(NH$_{2}$ + H)/Si(100)-(2×1) (one pair per dimer, all NH$_{2}$ on one side of the row), surface Si atom (bonded to N and 2 Si, and to O of the adsorbate; 1.5 Å below the adsorbate-free surface's top heavy atom) beside reacted hexafluoroacetylacetone (enol) (inserted into a surface Si-Si bond), adsorbate coverage of 0.85 per nm² by HSE06 ΔSCF on r²SCAN+rVV10 geometries (remark: its lab check passed, but had no case like this; other products may be lower) => Si 2p3/2 binding energy (referenced to the vacuum level of the adsorbate-free surface, calibrated to one measured line) 105.00 eV, Si 2p3/2 core-level shift with respect to the substrate line 1.64 eV